DFT results

1. film of BaTiO3(010) [Amm2] on TaBO4(100) [I41/amd]: r2SCAN+rVV10 with HSE06 band edges valence offset (film less substrate) -0.507 eV, conduction offset (film less substrate) -2.29 eV
2. Pt(100) [Fm-3m] contact on RbI(100) [Fm-3m]: r2SCAN+rVV10 with HSE06 band edges (remark: this method failed a lab check: a barrier's change between two metals on one substrate) electron barrier 1.76 eV, hole barrier 2.85 eV
3. F-43m BeSe(110) on Cmc21 Si2N2O(110): r2SCAN+rVV10 with HSE06 band edges valence offset (film less substrate) 1.39 eV, conduction offset (film less substrate) -1.92 eV
4. NiB(110) [Cmcm]/WO3(001) [P4/nmm] junction: r2SCAN+rVV10 (remark: this method failed a lab check: work of separation) work of separation 1.13 J/m²
5. film of ZnGa2O4(100) [Fd-3m] on Si(100) [Fd-3m]: r2SCAN+rVV10 with HSE06 band edges valence offset (film less substrate) -3.35 eV, conduction offset (film less substrate) -0.0455 eV
6. CaTe(100) [Fm-3m]/LaOS(201) [Cmce] junction: r2SCAN+rVV10 work of separation 0.663 J/m², shortest distance across 2.24 Å, interface dipole 0.698 eV
7. Fm-3m BaTe(100) on R-3m Bi2Se3(0001): r2SCAN+rVV10 work of separation 0.358 J/m², shortest distance across 3.56 Å, interface dipole -0.469 eV
8. Fm-3m LiCl(100) on Immm CsS(011): r2SCAN+rVV10 with HSE06 band edges valence offset (film less substrate) -3.98 eV, conduction offset (film less substrate) 1.21 eV
9. Al2O3(100) (β-gallia type)/Cd(0001) interface: r2SCAN+rVV10 spacing 3.18 Å
10. I41/amd YPO4(100) on I41/amd HfSiO4(100): r2SCAN+rVV10 with HSE06 band edges valence offset (film less substrate) -0.238 eV, conduction offset (film less substrate) 0.343 eV
11. R-3 NaBiO3(0001) on P-31m BaSb2O6(11-20): r2SCAN+rVV10 with HSE06 band edges valence offset (film less substrate) 0.797 eV, conduction offset (film less substrate) -1.43 eV
12. 4H-SiC channel with a Si0.5Y0.5O1.5N0.17 dielectric: dielectric-dependent PBE0 (remark: a learned potential made the glass) computed insulator gap 6.51 eV
13. MgF2(110) [P42/mnm]/XeF2(101) [I4/mmm] junction, fit 3: r2SCAN+rVV10 work of separation 0.400 J/m², shortest distance across 2.06 Å, interface dipole 0.974 eV
14. GaN channel with a Ta0.7P0.3O2.5 dielectric: r2SCAN with hybrid band edges (remark: a learned potential made the glass) hole barrier 1.31 eV
15. Cmcm NiB(010) on Fm-3m MgO(100), fit 2: r2SCAN+rVV10 with HSE06 band edges (remark: this method failed a lab check: a barrier's change between two metals on one substrate) electron barrier 4.28 eV, hole barrier 2.41 eV
16. film of GaF3(10-14) [R-3c] on SiGe(110) [F-43m]: r2SCAN+rVV10 with HSE06 band edges valence offset (film less substrate) -6.98 eV, conduction offset (film less substrate) -0.228 eV